First-principles data

## parallel bilayer of PtSe2 on HfSe2 with its upper layer shifted 5/12 of the cell's long diagonal from AbC CaB stacking, sites lettered from the bottom, anions in capitals, strained to a common lattice, AbC AbC is at 1/3
r2SCAN+rVV10 results
remark: not checked against measurements
stacking energy relative to AbC AbC: 13.91 meV per unit cell
d_int (distance between the layers' facing atomic planes): 3.134 Å
electrostatic potential difference (vacuum above minus vacuum below): -40.4 mV